crystal	case	method	Bader charge of the Mg atom [e]	total Bader charge of the ligands [e]	outward displacement of the Mg atom [Å]	length of the Mg atom's shortest bond to the surface [Å]	number of the Mg atom's remaining bonds to the surface
(110) facet of MgF₂	top Mg atom (originally bonded to 5 F) carrying 1 OiPr (the surface has 1 F fewer), 1.58 nm² surface cell	r2SCAN+rVV10	1.78	-0.83	0.04	1.93	4